First-principles data

Formula  System  Functional  Remark  Result
the reaction Ir(C2H4)2(Cp)* → Ir(cyclo[CCHCHCHCH])(C2H4)2* + H* on Ir(211) precovered with 7.7 NH per nm²  1.82 nm² cell  harmonic transition-state theory on r2SCAN+rVV10//rev-vdW-DF2  the same calculation in rev-vdW-DF2 missed its lab check on clean surfaces' barriers; an adsorbate's ring lies on the surface, and has nearly left its metal; may be too fast, as any rise to the separated fragments isn't counted  lg(k_fwd/s⁻¹) at 200 °C 3.5; lg(k_fwd/s⁻¹) at 300 °C 5.5; lg(k_fwd/s⁻¹) at 400 °C 7.0
β-Si3N4(0001) (6.0 NH2, 6.0 NH per nm²) after NH2 → Cl exchange at 4.0 per nm²  one impact of a neutral 25 eV Ar atom, incident along the normal, aimed at a point 0.1 Å from the highest Si atom, on a line that passes 0.53 Å from H 0.8 Å above the top and 0.93 Å from N at the top, slab at 0 K, at the moment of the greatest force on the projectile  RPBE on r2SCAN geometries  not checked against measurements; one trajectory, not a mean  potential energy V (zero for the slab at rest with the projectile far away) 6.69 eV